formula & space group & system & experimental value & functional & remark & result \\
\hline
ordered Hf$_{0.75}$Zr$_{0.25}$S$_{1.25}$Se$_{0.75}$ & Pm, #6 & +4.5% [100] uniaxial strain, lateral dimensions fixed & - & DFT-LDA & - & hole mass (harmonic mean over directions) 0.342 m_e; energy relative to the unstrained cell 18.65 meV/atom; uniaxial stress, positive in tension 5.958 GPa \\
ordered In$_{0.125}$Ga$_{0.5}$Al$_{0.375}$N & Cm, #8 & +3% [001] uniaxial strain & - & DFT (r2SCAN) & doubtful & hole mass (harmonic mean over directions) 0.685 m_e \\
CSi$_{2}$N$_{4}$ & P2$_{1}$/m, #11 & - & - & DFT (PBEsol) & - & hole mass (harmonic mean over directions) 1.020 m_e \\
In2GaAl3N6 & P31c & - & - & DFT (PBE) & - & hole mass (harmonic mean over directions) 0.482 m_e; energy relative to the P31m order with 67% unlike pairs 8.675 meV/atom \\
YScAl$_{2}$N$_{4}$ & Pmm2, #25 & -4.5% [100] uniaxial strain, lateral dimensions fixed & - & DFT-LDA & - & hole mass (harmonic mean over directions) 0.421 m_e; energy relative to the unstrained cell 35.33 meV/atom; uniaxial stress, positive in tension -25.02 GPa \\
In$_{2}$ScBN$_{4}$ & Cm, #8 & - & - & DFT (PBEsol) & - & hole mass (harmonic mean over directions) 0.275 m_e \\
SnSiS2F2 & Pmn21 & - & - & DFT-LDA & - & hole mass (harmonic mean over directions) 1.159 m_e \\
orthorhombic tridymite (silica) & C222$_{1}$, #20 & -1.5% [010] uniaxial strain & - & GLLB-SC & doubtful & hole mass (harmonic mean over directions) 2.516 m_e \\
Hf$_{2}$ZrSi$_{3}$N$_{8}$ & P1, #1 & - & - & DFT (PBEsol) & - & hole mass (harmonic mean over directions) 1.536 m_e \\
ordered Mg$_{0.5}$Cd$_{0.5}$Ge$_{0.5}$Si$_{0.5}$O$_{3}$ & R3, #146 & -1.5% biaxial strain parallel to (0001) & - & DFT (r2SCAN) & doubtful & hole mass (harmonic mean over directions) 1.931 m_e \\
ordered Mg$_{0.5}$Zn$_{0.5}$O & R-3m, #166 & -2% biaxial strain parallel to (0001) & - & GLLB-SC & - & hole mass (harmonic mean over directions) 1.231 m_e \\
WMo3S8 & P-6m2 & +0.75% uniaxial strain along [11-20] & - & DFT-LDA & - & hole mass (harmonic mean over directions) 0.709 m_e \\
Ti$_{2}$Si$_{3}$C$_{5}$ & R3m, #160 & +1.5% biaxial strain parallel to (0001) & - & DFT (PBE) & doubtful & hole mass (harmonic mean over directions) 0.736 m_e \\
PbMgS$_{2}$ & R-3m, #166 & - & - & DFT-LDA & - & hole mass (harmonic mean over directions) 0.304 m_e \\
TlInTe$_{5}$ & C2, #5 & - & - & PW91 & doubtful: the gap is so narrow that the bands may be inverted & hole mass (harmonic mean over directions) 0.190 m_e \\
NaCuCl$_{2}$ & Amm2, #38 & - & - & PBE+D4 & - & hole mass (harmonic mean over directions) 1.811 m_e \\
ordered Hf$_{0.5}$Ti$_{0.5}$O$_{2}$ & Pmmm, #47 & -3.6% [100] uniaxial strain, lateral dimensions fixed & - & DFT (r2SCAN) & - & hole mass (harmonic mean over directions) 2.460 m_e; energy relative to the unstrained cell 25.29 meV/atom; uniaxial stress, positive in tension -19.80 GPa \\
lithium selenate & Cmcm, #63 & keeping the Li$_{2}$SO$_{4}$ lattice & - & DFT (PBEsol) & - & hole mass (harmonic mean over directions) 1.908 m_e \\
bismuth tantalate & Cmmm, #65 & - & - & DFT (r2SCAN) & - & hole mass (harmonic mean over directions) 0.408 m_e \\
ordered CdSe$_{0.25}$Te$_{0.75}$ & Pmm2, #25 & - & - & r²SCAN+rVV10 & - & hole mass (harmonic mean over directions) 0.211 m_e \\
KTlAl$_{2}$Cl$_{8}$ & Cmmm, #65 & - & - & DFT (PBEsol) & doubtful & hole mass (harmonic mean over directions) 1.168 m_e \\
ordered W$_{0.5}$Mo$_{0.5}$O$_{3}$ & Amm2, #38 & - & - & vdW-DF-C09 & doubtful & hole mass (harmonic mean over directions) 1.605 m_e \\
cuprite (cuprous oxide) & - & +2.4% biaxial strain parallel to (001) & unstrained Cu2O (Pn-3m): hole mass 0.58 m_e (cyclotron resonance) & PBEsol+D3(BJ) & - & hole mass (harmonic mean over directions) 0.397 m_e; energy relative to the unstrained cell -0.070 meV/atom; mean in-plane stress, positive in tension 0.061 GPa \\
Ge$_{3}$HfTi$_{2}$O$_{9}$ & P4mm, #99 & - & - & DFT (r2SCAN) & - & hole mass (harmonic mean over directions) 0.741 m_e \\
LaYAl$_{2}$O$_{6}$ & I-42m, #121 & -4.5% [001] uniaxial strain, lateral dimensions fixed & - & DFT (PBEsol) & doubtful & hole mass (harmonic mean over directions) 1.950 m_e \\
GaAlP2 & P3m1 & +0.75% uniaxial strain along [11-20] & - & DFT (PBE) & - & hole mass (harmonic mean over directions) 0.310 m_e; energy relative to the unstrained cell 0.437 meV/atom; uniaxial stress, positive in tension 0.953 GPa \\
yttrium oxide & R-3c, #167 & -2.4% biaxial strain parallel to (11-20) & - & WC & doubtful & hole mass (harmonic mean over directions) 1.642 m_e \\
Pb$_{5}$HgSTe$_{5}$ & Cm, #8 & - & - & DFT (PBE) & - & hole mass (harmonic mean over directions) 0.559 m_e \\
Al$_{2}$PCl$_{2}$Br & P2/m, #10 & - & - & rev-vdW-DF2 & - & hole mass (harmonic mean over directions) 1.229 m_e \\
germanium difluoride & Pnma, #62 & -1.5% biaxial strain parallel to (001) & - & revPBE+D3(BJ) & - & hole mass (harmonic mean over directions) 4.767 m_e \\
ordered Ta$_{1.5}$Nb$_{0.5}$O$_{5}$ & Pmm2, #25 & - & - & GLLB-SC & - & hole mass (harmonic mean over directions) 2.095 m_e \\
tetragonal perovskite potassium niobate & - & - & - & DFT-LDA & doubtful & hole mass (harmonic mean over directions) 1.484 m_e \\